r2SCAN run on Mg1 O1 Sc2 (R3̄m) finished: phonon-limited resistivity at 300 K along the best direction in r2SCAN, with any correction for spin-orbit coupling = 46.08 μΩ cm
HSE06 run on Ba2 Ga1 Pr1 Se5 (Cmc2₁) (remark: 4f levels left out) finished: theoretical least direct gap = 1.76 eV
r2SCAN+U run on O4 Tm1 V1 (I4₁/amd) finished: bulk modulus = 153 GPa
r2SCAN run on K3 O8 V3 (P3̄m1) finished: largest atomic moment = 1.41 μB, magnetisation = 0.00 T